First-principles data

Calculations on Y2RuNi [P4/mmm, tetragonal] with DFT (r2SCAN) yield a density of states within about 0.4 eV of the Fermi level of 0.445 states/eV per atom. With hybrid DFT (HSE06), we obtain for La2RuN3 [Immm, orthorhombic] a density of states within about 0.4 eV of the Fermi level of 0.466 states/eV per atom.